First-principles data

amorphous WO3 with 4.1 OH per nm² (a model of tungsten's native oxide), ethanol adsorbed, 1.46 nm² cell | transition-state theory on optB88-vdW//r2SCAN+rVV10 (remark: not checked against measurements; one patch of a glass that a learned potential made) | activation energy for molecular desorption from the Arrhenius equation at 250 °C 0.89 eV | common logarithm of k$_{des}$ in s⁻¹ for the molecularly adsorbed species leaving intact at 150 °C 7.2 | common logarithm of k$_{des}$ in s⁻¹ for the molecularly adsorbed species leaving intact at 250 °C 9.3 | common logarithm of k$_{des}$ in s⁻¹ for the molecularly adsorbed species leaving intact at 350 °C 10.7 | common logarithm of k$_{des}$ in s⁻¹ for the molecularly adsorbed species leaving intact at 450 °C 11.6
clean (0001) facet of Ru, tetrakis(dimethylamido)hafnium adsorbed on a full inhibitor layer of trichloro(propyl)silane (bound by Si(nPr)Cl3 → SiC3H7Cl* + 2 Cl*; 1.3 per nm²), 1.57 nm² cell | transition-state theory on rev-vdW-DF2//r2SCAN+rVV10 (remark: not checked against measurements; the inhibitors move aside, over an unknown barrier; with estimated vibrations) | activation energy for molecular desorption from the Arrhenius equation at 250 °C 1.42 eV | common logarithm of k$_{des}$ in s⁻¹ for the molecularly adsorbed species leaving intact at 150 °C 6.6 | common logarithm of k$_{des}$ in s⁻¹ for the molecularly adsorbed species leaving intact at 250 °C 9.9 | common logarithm of k$_{des}$ in s⁻¹ for the molecularly adsorbed species leaving intact at 350 °C 12.1
clean (111) facet of Cu, tetrakis(ethylmethylamido)hafnium adsorbed on a full inhibitor layer of ethanol (bound by EtOH → C2H5O* + ½ H2; 4.7 per nm²), less one molecule per cell,, 1.48 nm² cell | transition-state theory on r2SCAN+rVV10 (remark: not checked against measurements; with estimated vibrations) | activation energy for molecular desorption from the Arrhenius equation at 250 °C 0.85 eV | log10 A (s⁻¹), molecular desorption, 250 °C 20.4 | common logarithm of k$_{des}$ in s⁻¹ for the molecularly adsorbed species leaving intact at 150 °C 10.3 | common logarithm of k$_{des}$ in s⁻¹ for the molecularly adsorbed species leaving intact at 250 °C 12.3
Si-CH$_{3}$-terminated amorphous SiO$_{2}$ (4.1 groups per nm²), Mo(CO)6 adsorbed, 1.45 nm² cell | transition-state theory on HSE06-D3(BJ)//r2SCAN+rVV10 (remark: not checked against measurements; one patch of a glass that a learned potential made; the slab may have a lower form) | activation energy for molecular desorption from the Arrhenius equation at 250 °C 0.55 eV | common logarithm of k$_{des}$ in s⁻¹ for the molecularly adsorbed species leaving intact at 150 °C 10.2 | common logarithm of k$_{des}$ in s⁻¹ for the molecularly adsorbed species leaving intact at 250 °C 11.5 | common logarithm of k$_{des}$ in s⁻¹ for the molecularly adsorbed species leaving intact at 350 °C 12.3 | common logarithm of k$_{des}$ in s⁻¹ for the molecularly adsorbed species leaving intact at 450 °C 12.9
β-Si3N4(0001) with 6.0 OH and 6.0 NH per nm², carrying the product of O-H* + Ru(EtCp)2 → O-Ru(EtCp)* + EtCpH, H2 adsorbed, 1.50 nm² cell | transition-state theory on r2SCAN+rVV10 (remark: not checked against measurements; includes a rearrangement of the surface; the slab has a lower form) | activation energy for molecular desorption from the Arrhenius equation at 250 °C 0.35 eV | log10 A (s⁻¹), molecular desorption, 250 °C 15.1 | common logarithm of k$_{des}$ in s⁻¹ for the molecularly adsorbed species leaving intact at 150 °C 10.9 | common logarithm of k$_{des}$ in s⁻¹ for the molecularly adsorbed species leaving intact at 250 °C 11.8 | common logarithm of k$_{des}$ in s⁻¹ for the molecularly adsorbed species leaving intact at 350 °C 12.3 | common logarithm of k$_{des}$ in s⁻¹ for the molecularly adsorbed species leaving intact at 450 °C 12.7
amorphous Al$_{2}$O$_{3}$ film surface with an areal OH density of 7.2/nm², bis(dimethylamino)dimethylsilane adsorbed, 1.11 nm² cell | transition-state theory on HSE06-D3(BJ)//r2SCAN+rVV10 (remark: not checked against measurements; one patch of a glass that a learned potential made; the slab has a lower form) | activation energy for molecular desorption from the Arrhenius equation at 250 °C 1.26 eV | common logarithm of k$_{des}$ in s⁻¹ for the molecularly adsorbed species leaving intact at 150 °C 6.1 | common logarithm of k$_{des}$ in s⁻¹ for the molecularly adsorbed species leaving intact at 250 °C 9.0 | common logarithm of k$_{des}$ in s⁻¹ for the molecularly adsorbed species leaving intact at 350 °C 10.9 | common logarithm of k$_{des}$ in s⁻¹ for the molecularly adsorbed species leaving intact at 450 °C 12.3
clean (110) facet of Mo, MoO2Cl2 adsorbed on a full inhibitor layer of butyl(dimethylamino)dimethylsilane (bound by SiMe2(nBu)(NMe2) → SiC8H20N* + ½ H2; 2.0 per nm²), less one molecule per cell,, 1.54 nm² cell | transition-state theory on rev-vdW-DF2//r2SCAN+rVV10 (remark: not checked against measurements; with estimated vibrations) | activation energy for molecular desorption from the Arrhenius equation at 400 °C 4.46 eV | common logarithm of k$_{des}$ in s⁻¹ for the molecularly adsorbed species leaving intact at 250 °C -24.8 | common logarithm of k$_{des}$ in s⁻¹ for the molecularly adsorbed species leaving intact at 400 °C -15.2 | common logarithm of k$_{des}$ in s⁻¹ for the molecularly adsorbed species leaving intact at 550 °C -9.1
hydroxylated monoclinic ZrO$_{2}$ ($\bar{1}$11) surface with a bridging OH density of 4.5 nm⁻², tetrakis(dimethylamido)hafnium adsorbed on a full inhibitor layer of butanethiol (bound by BuSH + OH* → C4H9S* + H2O; 3.0 per nm²), less one molecule per cell,, 1.33 nm² cell | transition-state theory on r2SCAN+rVV10 (remark: not checked against measurements; with estimated vibrations) | activation energy for molecular desorption from the Arrhenius equation at 250 °C 1.42 eV | log10 A (s⁻¹), molecular desorption, 250 °C 25.1 | common logarithm of k$_{des}$ in s⁻¹ for the molecularly adsorbed species leaving intact at 150 °C 8.2 | common logarithm of k$_{des}$ in s⁻¹ for the molecularly adsorbed species leaving intact at 250 °C 11.4
clean (110) facet of W, TaCl5 adsorbed, 1.13 nm² cell | transition-state theory on optB88-vdW//r2SCAN+rVV10 (remark: not checked against measurements) | activation energy for molecular desorption from the Arrhenius equation at 250 °C 3.82 eV | common logarithm of k$_{des}$ in s⁻¹ for the molecularly adsorbed species leaving intact at 150 °C -27.9 | common logarithm of k$_{des}$ in s⁻¹ for the molecularly adsorbed species leaving intact at 250 °C -19.2 | common logarithm of k$_{des}$ in s⁻¹ for the molecularly adsorbed species leaving intact at 350 °C -13.3 | common logarithm of k$_{des}$ in s⁻¹ for the molecularly adsorbed species leaving intact at 450 °C -9.1
amorphous Ta$_{2}$O$_{5}$ film surface with an areal OH density of 4.7/nm², tricarbonyl(trimethylenemethane)ruthenium adsorbed on a full inhibitor layer of trimethoxy(propyl)silane (bound by Si(nPr)(OMe)3 + H* → SiC5H13O2* + CH4O; 1.6 per nm²), 1.27 nm² cell | transition-state theory on ωB97M-V//r2SCAN+rVV10 (remark: not checked against measurements; one patch of a glass that a learned potential made; the slab has a lower form; with estimated vibrations) | activation energy for molecular desorption from the Arrhenius equation at 250 °C 0.61 eV | common logarithm of k$_{des}$ in s⁻¹ for the molecularly adsorbed species leaving intact at 150 °C 10.3 | common logarithm of k$_{des}$ in s⁻¹ for the molecularly adsorbed species leaving intact at 250 °C 11.7 | common logarithm of k$_{des}$ in s⁻¹ for the molecularly adsorbed species leaving intact at 350 °C 12.6
amorphous MoO3 with 4.1 OH per nm² (a model of molybdenum's native oxide), HfCl4 adsorbed on a full inhibitor layer of butylphosphonic acid (bound by BuPO3H2 + OH* → PC4H10O3* + H2O; 3.4 per nm²), less one molecule per cell,, 1.46 nm² cell | transition-state theory on HSE06-D3(BJ)//r2SCAN+rVV10 (remark: not checked against measurements; one patch of a glass that a learned potential made; the reference layer relaxed to a lower form; with estimated vibrations) | activation energy for molecular desorption from the Arrhenius equation at 250 °C 1.23 eV | common logarithm of k$_{des}$ in s⁻¹ for the molecularly adsorbed species leaving intact at 150 °C 3.1 | common logarithm of k$_{des}$ in s⁻¹ for the molecularly adsorbed species leaving intact at 250 °C 6.0 | common logarithm of k$_{des}$ in s⁻¹ for the molecularly adsorbed species leaving intact at 350 °C 7.8
bare Ir(111), (dimethylamino)trimethylsilane adsorbed, 1.02 nm² cell | transition-state theory on rev-vdW-DF2//r2SCAN+rVV10 (remark: this method missed its lab check on desorption) | activation energy for molecular desorption from the Arrhenius equation at 250 °C 1.01 eV | common logarithm of k$_{des}$ in s⁻¹ for the molecularly adsorbed species leaving intact at 150 °C 6.7 | common logarithm of k$_{des}$ in s⁻¹ for the molecularly adsorbed species leaving intact at 250 °C 9.0 | common logarithm of k$_{des}$ in s⁻¹ for the molecularly adsorbed species leaving intact at 350 °C 10.6 | common logarithm of k$_{des}$ in s⁻¹ for the molecularly adsorbed species leaving intact at 450 °C 11.7
AlN(0001) with every outermost Al atom capped, 75% by NH$_{2}$ and 25% by NH$_{3}$, bis(ethylcyclopentadienyl)ruthenium adsorbed, 1.00 nm² cell | transition-state theory on optB88-vdW//r2SCAN+rVV10 (remark: not checked against measurements; crowded by its periodic images; the polar slab has an unscreened field) | activation energy for molecular desorption from the Arrhenius equation at 250 °C 0.90 eV | common logarithm of k$_{des}$ in s⁻¹ for the molecularly adsorbed species leaving intact at 150 °C 6.6 | common logarithm of k$_{des}$ in s⁻¹ for the molecularly adsorbed species leaving intact at 250 °C 8.7 | common logarithm of k$_{des}$ in s⁻¹ for the molecularly adsorbed species leaving intact at 350 °C 10.0 | common logarithm of k$_{des}$ in s⁻¹ for the molecularly adsorbed species leaving intact at 450 °C 11.0
clean RuO$_{2}$(110), H2 adsorbed, 1.18 nm² cell | transition-state theory on rev-vdW-DF2//r2SCAN+rVV10 (remark: this method missed its lab check on desorption; its electronic state is in doubt; r2SCAN+rVV10's magnetism here may be an artefact) | activation energy for molecular desorption from the Arrhenius equation at 250 °C 0.38 eV | common logarithm of k$_{des}$ in s⁻¹ for the molecularly adsorbed species leaving intact at 150 °C 10.5 | common logarithm of k$_{des}$ in s⁻¹ for the molecularly adsorbed species leaving intact at 250 °C 11.4 | common logarithm of k$_{des}$ in s⁻¹ for the molecularly adsorbed species leaving intact at 350 °C 11.9 | common logarithm of k$_{des}$ in s⁻¹ for the molecularly adsorbed species leaving intact at 450 °C 12.4
Cu$_{2}$O(100) with 5.6 bridging OH/nm² (model of native copper oxide), tetrakis(dimethylamido)hafnium adsorbed on a full inhibitor layer of aniline (bound by aniline + OH* → C6H6N* + H2O; 4.2 per nm²), less one molecule per cell,, 1.43 nm² cell | transition-state theory on r2SCAN+rVV10 (remark: not checked against measurements; with estimated vibrations) | activation energy for molecular desorption from the Arrhenius equation at 250 °C 0.81 eV | log10 A (s⁻¹), molecular desorption, 250 °C 19.1 | common logarithm of k$_{des}$ in s⁻¹ for the molecularly adsorbed species leaving intact at 150 °C 9.4 | common logarithm of k$_{des}$ in s⁻¹ for the molecularly adsorbed species leaving intact at 250 °C 11.3 | common logarithm of k$_{des}$ in s⁻¹ for the molecularly adsorbed species leaving intact at 350 °C 12.5
clean TiN(100), MoF6 adsorbed on a full inhibitor layer of butanal (bound by butanal → C4H7O* + ½ H2; 5.6 per nm²), less one molecule per cell,, 1.78 nm² cell | transition-state theory on rev-vdW-DF2//r2SCAN+rVV10 (remark: not checked against measurements; with estimated vibrations) | activation energy for molecular desorption from the Arrhenius equation at 400 °C 2.68 eV | common logarithm of k$_{des}$ in s⁻¹ for the molecularly adsorbed species leaving intact at 250 °C -8.1 | common logarithm of k$_{des}$ in s⁻¹ for the molecularly adsorbed species leaving intact at 400 °C -2.3 | common logarithm of k$_{des}$ in s⁻¹ for the molecularly adsorbed species leaving intact at 550 °C 1.4